Computed values

When AlCl2 on Al-terminated ZrAl3(110) with the ZrAl₃-type (D0₂₃) structure is calculated with rev-vdW-DF2, the nearest-neighbour Al_ads–Zr_surf distance is 2.73 Å, the shortest Al(adsorbate)–Al(surface) bond length is 2.93 Å, the nearest-neighbour Cl_ads–Al_surf distance is 2.48 Å and the r_max(Al–Cl), adsorbate-internal bonds is 2.28 Å.